Task: estimate the r2SCAN+U+rVV10 and PBEsol+U result for orthorhombic KMnBr3 (Pnma, orthorhombic).
Answer: ε∞ 3.60, phonon contribution to the static permittivity 4.15, refractive index 1.90, birefringence magnitude 0.056, normal-incidence reflectivity from ε∞ 0.096 and electronic dipole polarizability 15.6 Å³ per formula unit

Q: What does r²SCAN give for orthorhombic BaLaON (Pca2_1, orthorhombic)?
A: The frequency of the most intense IR-active phonon is 324 cm-1, the infrared intensity IIR of the strongest IR-active phonon is 1331 km/mol, the ΣI_IR is 4059 km/mol and the highest polar LO phonon frequency is 525 cm-1.

Task: estimate the r²SCAN result for monoclinic Na2ZnSiO4 (Pc, monoclinic) (at T = 300 K).
Answer: κ_lat 5.3 W/(m·K), lattice thermal conductivity without isotope scattering 5.3 W/(m·K), κph with boundary scattering for 100 nm grains 3.3 W/(m·K), lattice thermal diffusivity αL 2.1 mm²/s, constant-volume volumetric heat capacity ρc_v 2.47 MJ/(m³ K) and heat-capacity-weighted anharmonic phonon linewidth as a percentage of frequency 2.6

Q: What does r2SCAN+U give for triclinic CoCrF6 (P-1, triclinic) (at T = 600 K)?
A: The phonon frequency at 50% of cumulative κ_lat (grain size 100 nm) is 97 cm-1 and the phonon frequency at 90% of cumulative κ_lat (grain size 100 nm) is 328 cm-1.

Q: What does r2SCAN+rVV10 give for trigonal Ba2CaTe3 (P-3m1, trigonal) (at T = 300 K)?
A: The median mean free path (MFP) of heat-conducting phonons is 24 nm, the median speed of heat-carrying phonons is 1.6 km/s and the median heat-carrier lifetime is 14 ps.

Task: estimate the r2SCAN+rVV10 result for monoclinic Ba2SiSe5 (Cm, monoclinic) (remark: without LO-TO splitting).
Answer: highest phonon wavenumber at q = 0 (without LO–TO splitting) 464 cm-1

Task: estimate the HSE06 + spin-orbit coupling result for orthorhombic Ba2PdO3 (Immm, orthorhombic).
Answer: ni(900 K) 6.9e+15 cm⁻³

Q: What does r²SCAN give for monoclinic AgIrF5 (C2/c, monoclinic)?
A: The phonon contribution to the Helmholtz free energy (T = 50 K) is 49 meV atom⁻¹, the phonon contribution to the Helmholtz free energy (T = 100 K) is 45 meV atom⁻¹, the phonon contribution to the Helmholtz free energy (T = 200 K) is 28 meV atom⁻¹, the phonon contribution to the Helmholtz free energy (T = 298 K) is 2 meV atom⁻¹, the phonon contribution to the Helmholtz free energy (T = 600 K) is -116 meV atom⁻¹ and the phonon contribution to the Helmholtz free energy (T = 1000 K) is -329 meV atom⁻¹.

Task: estimate the r2SCAN and r2SCAN+rVV10 result for monoclinic SeO2 (Cc, monoclinic).
Answer: ε(0) 8.6

Task: estimate the r2SCAN+rVV10 and r2SCAN result for monoclinic BiS2 (P2_1, monoclinic) (remark: signs depend on the cell's orientation).
Answer: piezo constant e14 0.00 C m⁻², piezo constant e16 0.01 C m⁻², piezo constant e21 -0.14 C m⁻², piezo constant e22 -0.39 C m⁻², piezo constant e23 0.06 C m⁻² and piezo constant e25 0.00 C m⁻²

Task: estimate the r2SCAN + spin-orbit coupling result for B31 RhSi (remark: The undoped crystal's own electrons and holes change the coefficient by 10 μV/K or more up to 10²¹ per cm³ at 300 K, up to 10²¹ at 600 K and up to 10²¹ at 900 K, and the second set's often at heavier doping and lower temperature too. Those values, of which some even have their sign reversed, hang on the overlap, and on giving electrons and holes the same relaxation time. HSE06 gives these bands no gap).
Answer: intrinsic c-axis conductivity per unit relaxation time (σc/τ) at room temperature 93 ×10¹⁸ per Ω m s, intrinsic c-axis conductivity per unit relaxation time (σc/τ) at T = 600 K 93 ×10¹⁸ per Ω m s and intrinsic c-axis conductivity per unit relaxation time (σc/τ) at T = 900 K 94 ×10¹⁸ per Ω m s

Q: What does HSE06 + spin-orbit coupling give for holes in the valence band of monoclinic BiSb3Te3S3 (Cm, monoclinic)?
A: The (PF/τ)_max (300 K) is 6.9 ×10¹⁰ W/(m K² s), the (PF/τ)_max (600 K) is 18 ×10¹⁰ W/(m K² s) and the (PF/τ)_max (900 K) is 27 ×10¹⁰ W/(m K² s).